Calculated properties

With rSCAN, we obtain for trigonal In1 Se3 Y1 [No. 156] (remark: doubtful: it includes the strain energy of another functional's geometry) a ΔH_f of -1.42 eV per atom.
With SG4, we obtain for monoclinic Mo4 Ta4 W3 [No. 12] an average DOS within approximately ±0.4 eV of the Fermi level of 0.552 states/eV per atom.